Computed values

Q: What does HSE06 ΔSCF on r2SCAN geometries give for the gallium-molybdenum pair (Ga$_{\mathrm{In}}$–Mo$_{\mathrm{In}}$) in c-In$_{2}$O$_{3}$ (charge +3, on the In site with 6 O at 2.13 to 2.23 Å, atom: Ga with 5 O at 1.94 to 2.06 Å, part of the defect) (remark: such values missed their lab check, which had only other elements)?
A: The ΔE$_{B}$(Ga 2p) relative to Ga_In (q = 0) is 1.11 eV.

Task: estimate the r2SCAN result for the Co-doped Σ9 (221)[1-10] symmetric tilt grain boundary in fcc Cu (substitutional (Cu replaced), solute loading 1.3 atoms per nm²) (remark: the solute's site lies off the boundary plane).
Answer: net atomic charge of the Co solute from Bader analysis 0.20 e and magnetic moment of the Co impurity 1.83 μB

Q: What does r2SCAN on r2SCAN+rVV10 geometries give for an F atom (in C4F3; bonded to C; F-C 1.36 Å; one of 2 alike) of reacted hexafluorobutadiene (split into 3 × F (on La) and C4F3 (on La and O)) on bare hexagonal La2O3(0001) (coverage 0.83 per nm²) (remark: other products may be lower; a little less sure, as it converged slowly)?
A: The F Bader charge (core-hole state, incl. hole charge) is 0.05 e and the gain in QTAIM electron population of the adsorbate due to the core hole (exaggerates the charge transfer) is 0.28.

Q: What does r2SCAN with HSE06 band edges give for C on F's site in CaF2 (Fm-3m) (remark: a charge may not be stable; an unsure finite-size correction; the host's gap may be too narrow)?
A: The trap level E$_{t}$ − E$_{v}$ (-2/-3) is 9.38 eV and the trap depth E$_{c}$ − E$_{t}$ (-2/-3) is 0.07 eV.

Q: What does r2SCAN with a full core hole give for an O atom (neighbours In at 2.00 Å (which has 5 O), In at 2.02 Å (5 O), In at 2.07 Å (6 O)) in non-crystalline In–Ga–Zn oxide with [In]:[Ga]:[Zn] = 3:1:1 (quenched sample no. 7, free of defects, convolved with a 1 eV broadening function, energies calibrated on the observed peak of ZnO) (remark: not checked against measurements; a learned potential made the glass)?
A: The O K-edge absorption cross section at the 1st of 2 peaks is 0.83 Mb and the X-ray absorption cross-section σ at the 2nd of 2 O K-edge peaks is 0.93 Mb.

Q: What does transition-state theory on HSE06-D3(BJ)//r2SCAN+rVV10 with a ωB97M-V cluster correction give for the etch step (*Si)GeCl3 + Cl(g) → *Si• + GeCl4(g) (Cl• breaking the last Ge-Si back bond, from the Ge side; once the site has reacted with 2 Cl2) on Si$_{0.5}$Ge$_{0.5}$(100)-2×1 capped with one Cl per dimer atom (initial Ge site coordination: 3 Cl at 2.17/2.18/2.19 Å + 1 Si at 2.53 Å, A$_{cell}$ = 1.22 nm²) (remark: r2SCAN+rVV10 missed its lab check on barriers; a lower path may exist; includes the strain of a crowded layer; one random arrangement of the alloy; semilocal DFT tends to lower or remove radicals' barriers; without the halogen atom's spin-orbit coupling)?
A: The common logarithm of the reaction frequency per free site in s⁻¹ at 25 °C, gas supplied at 1 Torr is -2.0, the common logarithm of the reaction frequency per free site in s⁻¹ at 250 °C, gas supplied at 1 Torr is 0.7 and the common logarithm of the reaction frequency per free site in s⁻¹ at 600 °C, gas supplied at 1 Torr is 2.2.

Q: What does r2SCAN+rVV10 give for a PtSSe (S-Pt-Se from the bottom) on GaS bilayer in AbbA BaC stacking (stacking notation starts at the bottom, capitals mark anions, common in-plane lattice imposed on the layers) (remark: not checked against measurements)?
A: The valence band edge vs. the vacuum level above the top surface (at 0.23 of the way along Γ→K) is -5.489 eV, the wavefunction weight on layer 1 from the bottom at the valence band edge E$_{v}$ is 49 %, the wavefunction weight on layer 2 from the bottom at the valence band edge E$_{v}$ is 51 %, the E$_{C}$ − E$_{vac}$,top at 0.75 of the Γ→K path is -4.151 eV, the layer-projected weight of the conduction band minimum (CBM) on layer 1 from the bottom is 1 % and the layer-projected weight of the conduction band minimum (CBM) on layer 2 from the bottom is 99 %.

Task: estimate the HSE06 ΔSCF on r2SCAN+rVV10 geometries result for a C atom (in a molecule with no bond to the surface; bonded to 3 C and Hf; one of 2 alike) of intact adsorbed Hf(MeCp)2Me(OMe) on α-cristobalite SiO2(101) with 2.4 OSiMe3 and 2.4 OH per nm² (coverage 0.61 per nm²) (remark: its lab check passed, but had no case like this; one of several forms of this termination).
Answer: E$_{B}$(C 1s) (adsorbate-free surface E$_{vac}$ = 0, calibrated to one experimental line) 289.19 eV